Computed values

When BNbO4 (F-43m, cubic) is calculated with HSE, the calculated bandgap is 6.19 eV.

We ran N12 on WSb2S (C2/m, monoclinic) and found that its calculated bandgap is 0.00 eV.

We ran HSE on KCd2F5 (Immm, orthorhombic) and found that its calculated bandgap is 5.45 eV.

We ran AM05 on Pd8BiP3 (Cm) and found that its calculated bandgap is 0.00 eV.